Simulation summary

- amorphous Si₃N₄ with surface densities of 4.3 NH₂ and 4.3 NH per nm², reaction N-H* + HfCp(NMe2)3 → N-Hf(C5H5)(NMe2)2* + HNMe2 (HfCp(NMe2)3 = (cyclopentadienyl)tris(dimethylamido)hafnium) at a full inhibitor layer of butanal (bound by butanal → C4H8O*; 0.9 per nm²), 1.16 nm² supercell: rev-vdW-DF2//r2SCAN+rVV10 (remark: not checked against measurements; its edge-sharing tetrahedra may be unusually reactive; one patch of a glass that a learned potential made; the slab has a lower form) energy of the transition state with respect to the separated reactants -0.21 eV, activation barrier from the adsorbed state 0.78 eV, change in transition-state energy due to the inhibitor (inhibited − uninhibited, most favorable site on each) 0.10 eV, reaction energy with the products still adsorbed, referenced to the separated reactants -0.68 eV, reaction energy from the separated reactants to the separated products -0.58 eV